Simulation summary

Within PBE0-D3(BJ)/SMD//B3LYP-D4, HF$_{2}$⁻-mediated Ge–Si bond scission in the SiGe model cluster Ge(GeH$_{3}$)$_{2}$(OH)-SiH$_{3}$ in water (3 further explicit waters, etchant at 1 mol/L, direct path with no adduct) (remark: this method missed its lab check; the change with temperature is unreliable; ωB97M-V's barriers for Ge and SiGe are far above those from measured etch rates) is found to have a decadic logarithm of the Eyring–Polanyi rate per bond in s⁻¹ at 80 °C with etchant at 1 mol dm⁻³ of -10.2.
Si$_{0.5}$Ge$_{0.5}$(100)-(2×1) with H-capped dimers (one H per dimer atom) and adsorbed OH (coverage 0.82 per nm², intact) was studied in r²SCAN+rVV10 (remark: not checked against measurements; one random arrangement of the alloy; a bond of the surface opens), where its adsorption energy E$_{ads}$ (negative = exothermic) equals -2.76 eV.
the aqueous conversion of [Ru(NH3)(OH)4(H2O)] (octahedral, triplet) to [Ru(NH3)(OH)4(H2O)] (octahedral, singlet) was studied in ωB97M-V/SMD//B3LYP-D4 with no outer waters (remark: not checked against measurements), where its Gibbs energy change under standard-state conditions at 25 °C equals 19.2 kJ mol⁻¹.
Within r²SCAN+rVV10, a periodic (110) heterostructure of rutile-structured TiO$_{2}$ and ZrO$_{2}$ (2 and 2 cation planes in turn, stress-free, space group P-1) (remark: not checked against measurements) is found to have an ECN of Zr of 6, a greatest distance of any Zr atom from its ideal site of 0.10 angstrom and a greatest distance of any O atom from its ideal site of 0.18 angstrom.
C$_{2}$H$_{6}$* → C$_{2}$H$_{5}$* + H* on Co/Si-terminated CoSi$_{2}$(110) was studied in optB88-vdW//rev-vdW-DF2 (remark: the same calculation in rev-vdW-DF2 missed its lab check), where its E$_{a}$ from the adsorbed reactant equals 1.00 eV and its apparent activation barrier, referenced to the gas-phase reactant equals 0.69 eV.
An O atom (bonded to 4 In at 2.15 to 2.39 Å) in non-crystalline In$_{2}$O$_{3}$ (defect-free, quenched sample 4) was studied in r²SCAN with semicore states (remark: such values missed their lab check; a learned potential made the glass), where its ¹⁷O quadrupolar coupling constant C_Q equals 3.27 MHz.
In_3 cluster on the clean Ti-terminated TiN(111) surface (lowest form found, unreacted with the surface) was studied in r²SCAN+rVV10 (remark: this method missed its lab check; the program warned about an electronic state; the slab's magnetism may be an artefact), where its energy to remove one atom from the cluster as an isolated adatom equals 0.41 eV.
Within r2SCAN meta-GGA, interstitial F in a stack of amorphous HfO$_{2}$ between TiN(001) electrodes with 5.2 extra O per nm² (2.5 Å from the electrode's outer plane at interface 1, 8.6×10¹³ per cm²) (remark: one site in one model; includes a wider rearrangement of the stack; only its sign was checked against measurements) is found to have an electron Schottky barrier shift (positive if the effective work function rises) of 0.03 eV.
The band of the rock of CH3 bonded to Si (the highest in wavenumber of 3 such; 2 modes per cell) at the reacting site after the step N-H* + SiMe2(NMe2)2 → N-SiMe2(NMe2)* + HNMe2 on β-Si3N4(0001) with 6.0 NH2 and 6.0 NH per nm² (1.5 nm² cell) was studied in r²SCAN+rVV10 (remark: such values missed their lab check in r2SCAN+rVV10; the product may have lower forms), where its harmonic vibrational frequency of the band's lowest mode equals 842 cm-1 and its max. harmonic freq. in the band equals 856 cm-1.
The etch step *NbCl2 + *Cl → NbCl3(g) (the Nb is an adatom, and takes Cl from the terrace) on Cl-covered Nb(110) (3.3 Cl atoms per nm² on the terrace) (1.23 nm² cell) was studied in RPBE//r²SCAN+rVV10 (remark: not checked against measurements), where its barrier height equals 0.43 eV and its E$_{TS}$ − E$_{products}$(ads) equals 0.07 eV.
An O atom (in C2H4O; bonded to C, and to Si of the surface) of reacted MeCHO (inserted into a surface Si-Si bond) on Si(100)-(2×1), with one OH and one H on each dimer, and every OH on the same side of the row (coverage 0.85 per nm²) was studied in PBEsol ΔSCF on r²SCAN+rVV10 geometries (remark: not checked against measurements; other products may be lower), where its core-level O 1s binding-energy shift (relative to O bonded to C in gaseous MeCHO) equals -2.38 eV.
Within HISS, a near-interface O vacancy in interface model 2 of SiO$_{2}$ on Si(001) (1.4 Å into the amorphous SiO2 from interface 1, total charge 0, reaction: Si-Si + H2O → Si-OH + H-Si) (remark: one path at one site in one model; the reactants have a lower arrangement; not checked against measurements) is found to have an energy change from the isolated neutral site and gaseous H$_{2}$O to the initial state of -0.01 eV.
Within HSE06//r²SCAN+rVV10, the removal of one surface atom as SiCl4(g) on (0001)-oriented α-quartz SiO$_{2}$ taken from a bare surface of siloxane bridges to a loading of 7.0 adsorbed HCl per nm² (1.44 nm² cell) (remark: not checked against measurements; a rebuilt layer, which a real surface needn't reach; an upper bound) is found to have an energy required for removal at the least strongly held site found, any ligands being taken from the surface of 2.24 eV.
AlN (wurtzite), O content 6.25% of anion sites, compensating cation vacancies 2.08% of cation sites ((0001) film at +3% biaxial strain, Al47N45O3 cell) was studied in DFT (PBEsol) (remark: the same calculation in r2SCAN+rVV10 missed its lab check), where its ε$_{∞}$,⊥ equals 4.52 and its high-frequency dielectric constant parallel to the c axis equals 4.69.
H_i in a supercell of amorphous Ta$_{2}$O$_{5}$ between TiN(001) electrode slabs (1.1 Å from the electrode's outer plane at interface 1, 8.6×10¹³ per cm²) was studied in r2SCAN meta-GGA (remark: one site in one model; the oxide holds a little charge at the Fermi level; only its sign was checked against measurements), where its electron Schottky barrier shift (positive if the effective work function rises) equals -0.03 eV.
A Zn atom (bonded to 4 O; 3.80 Å from the defect) at an O vacancy (charge 0; the missing O was bonded to 1 In, 1 Ga and 2 Zn; nearest metals Ga at 1.7 Å, In at 1.8 Å, Zn at 1.9 Å, Zn at 2.8 Å and Zn at 2.9 Å) in amorphous In-Ga-Zn oxide (In:Ga:Zn = 5:1:6) was studied in r2SCAN meta-GGA (remark: not checked against measurements; a learned potential made the glass; with the core hole its sign may differ), where its initial-state ΔBE(Zn 1s) vs. the Zn mean in the defect-free film equals -0.18 eV and its initial-state Zn 1s core-level binding energy shift relative to the same atom in the defect-free structure equals -0.06 eV.
Within HSE06 on r²SCAN geometries, a Zn atom (bonded to 4 O; 3.08 Å from the defect) at an O vacancy (charge +2; the missing O was bonded to 2 Ga and 1 Zn; nearest metals Ga at 2.1 Å, Zn at 2.4 Å, Zn at 3.1 Å, Ga at 3.2 Å and Zn at 3.5 Å) in In-Ga-Zn oxide (amorphous, 1:1:2 metal atomic ratio) (remark: such values missed their lab check; a learned potential made the glass) is found to have a ⁶⁷Zn NMR quadrupolar coupling parameter C_Q of -18.0 MHz.
Within DD-PBE0 on HSE06 geometries, B on C's site next to interstitial C in 4H-SiC (P63mc) (4H polytype, charge 0, spin 1/2, on the quasi-cubic site of C, about Cs symmetry, nucleus: Si with 3 C at 1.86 to 1.88 Å and 1 B at 1.90 Å, 2.56 Å from the atom with the most spin) (remark: this charge is never the stable one; the isotropic part lacks core polarization) is found to have a ²⁹Si isotropic hyperfine coupling constant of -142 MHz and a ²⁹Si anisotropic hyperfine parameter b (with A∥ = a + 2b) of -13.0 MHz.
Within ωB97M-V/SMD//B3LYP-D4, the Ti(OH)$_{3}$-OTi(OH)$_{3}$ cluster model of TiO$_{2}$ at the first transition state of titanium–oxygen bond scission by HF$_{2}$⁻ in water (3 further explicit waters, etchant at 1 mol/L, a path on which the metal first binds the new group; at this point: Ti-F forms and H transfer) is found to have a WBI of the Ti–O bond to the leaving group of 0.90, an intrinsic atomic orbital (IAO) charge on the Ti center of 1.49 e, a charge of the departing O atom in the intrinsic atomic orbital basis of -0.76 e and a Wiberg index for the partially formed Ti-F bond of 0.07.
Ni(Me-amd) adsorbed on Si-terminated NiSi2(111) (Me-amd: N,N'-dimethylacetamidinate) was studied in rev-vdW-DF2 (remark: this method missed its lab check), where its formation energy relative to Ni(s), CH$_{4}$(g), NH$_{3}$(g) and H$_{2}$(g) equals 2.36 eV.
the reaction P2* → 2 P* on Al-terminated γ-TiAl(110) was studied in optB88-vdW//rev-vdW-DF2 (remark: not checked against measurements), where its surface reaction energy ΔE, each adsorbate in its own cell equals 0.12 eV.
the reaction Al(CH3)Br2* → AlBr2* + CH3* on Mo(110) was studied in harmonic transition-state theory on rev-vdW-DF2 (remark: this method missed its lab check on barriers; a lower path, on which other bonds change too, may exist; only an estimate, as no saddle converged; a reactant or product has no intact minimum), where its lg(k$_{rev}$/s⁻¹) at 300 °C, site-normalised, unit coverages equals -10.2.
Al at a substitutional site in germanium (charge -1) was studied in DFT (PBEsol) (remark: the host's gap nearly or wholly closes in this functional), where its direction-independent on-site spring constant k of aluminum equals 10.1 eV/Å².
An H atom (neighbours In at 1.83 Å (which has 5 O), In at 2.01 Å (5 O); nearest O at 2.30 and 2.54 Å) at interstitial H (charge -1; as H on metal; nearest metals In at 1.8 Å, In at 2.0 Å, In at 2.9 Å, In at 3.0 Å and Ga at 3.0 Å) in In-Ga-Zn oxide (amorphous, 4:1:1 metal atomic ratio) was studied in r2SCAN meta-GGA (remark: such values missed their lab check, which had only other elements; a learned potential made the glass; usually not the lowest form at this charge), where its C_Q(²H) equals 0.041 MHz and its asymmetry parameter of the nuclear quadrupole interaction equals 0.52.
An O atom (neighbours Ga at 1.80 Å (which has 4 O), Zn at 1.88 Å (4 O), Zn at 1.96 Å (4 O); 2.3 Å from the defect) at interstitial H (charge 0; as H on metal; nearest metals Zn at 1.8 Å, Zn at 2.1 Å, Ga at 2.4 Å, Zn at 2.4 Å and Zn at 2.9 Å) in In-Ga-Zn oxide (amorphous, 1:1:4 metal atomic ratio) was studied in LAK on r²SCAN geometries (remark: a learned potential made the glass; this form is never the stable one in HSE06), where its ¹⁷O Fermi contact term equals -60.5 MHz, its ¹⁷O hyperfine coupling A$_{xx}$ (smallest-magnitude principal value) equals -41.4 MHz, its intermediate-magnitude ¹⁷O A-tensor principal component equals -42.0 MHz and its principal ¹⁷O HFCC (largest in magnitude) equals -98.1 MHz.
the gas-phase reaction NbEt5 → NbHEt4 + C2H4 was studied in PBE0-D3(BJ) (remark: not checked against measurements), where its ΔH_298K for the reaction equals 111.0 kJ mol⁻¹ and its reaction entropy at 298 K and 1 bar equals 171 J/(mol K).
Within HISS, V_O–N complex near the a-SiO$_{2}$/a-InGaZnO$_{4}$ interface, model 2 (5.7 Å into the amorphous SiO2 from interface 1) (remark: one site in one model; not checked against measurements) is found to have a defect passivation energy, N$_{2}$ molecule reference, mid-gap Fermi level of amorphous InGaZnO$_{4}$ (negative = energy released) of 0.77 eV and a reaction energy for passivating the defect with NH$_{3}$ and liberating 3/2 H$_{2}$, Fermi level at the middle of the amorphous InGaZnO$_{4}$ band gap (exothermic negative) of 2.00 eV.
hexagonal niobium(II) sulfide (P-6m2) (r2SCAN structure) was studied in LAK, where its product of bulk resistivity and electron mean free path for current along a, with constant mean free path equals 9.59 ×10⁻¹⁶ Ω m², its ρλ along the c axis at constant λ equals 6.33 ×10⁻¹⁶ Ω m² and its ρ$_{0λ}$ from the directionally averaged conductivity in the constant-mean-free-path approximation equals 8.19 ×10⁻¹⁶ Ω m².
A Mo dopant on a Zr site in rhombohedral lead zirconate titanate 50/50 (R3m) was studied in r2SCAN meta-GGA, where its nearest-neighbor Mo-O distance (charge state -1) equals 2.07 angstrom and its off-center displacement of Mo (charge state -1) equals 0.12 angstrom.
the gas-phase dissociation Ga(NHMe)3⁻ → Ga(NHMe)2 + NHMe⁻ was studied in ωB97M-V//ωB97X-D3(BJ) (remark: not checked against measurements; the ion is at best metastable), where its energy of dissociation at 0 K equals 2.86 eV.
missing O atom near the interface of an Al$_{2}$O$_{3}$ film on Al$_{0.25}$Ga$_{0.75}$N(0001) (3.0 Å into the amorphous Al2O3 from interface 1, the Ga face, (0001), of Al0.25Ga0.75N against Al2O3, at a site bonded to 4 Al, Fermi level at the VBM of Al0.25Ga0.75N, against O2 molecules) was studied in HISS (remark: one site in one model; a lower structure may be missing; not checked against measurements), where its E$_{f}$ (q = +2) equals -0.64 eV.
Within r²SCAN+rVV10, the band of the O-H stretch of OH bonded to Al (5 modes per cell) on hydroxylated (1-102) face of α-Al$_{2}$O$_{3}$ with 4.1 singly coordinated and 4.1 multiply coordinated OH groups per nm² (1.2 nm² cell) (remark: such values missed their lab check in r2SCAN+rVV10) is found to have a harmonic freq. (intensity-weighted avg.) of 3855 cm-1, an anharmonicity-corrected wavenumber (Morse model) of 3670 cm-1 and a harmonic frequency with H replaced by D of 2807 cm-1.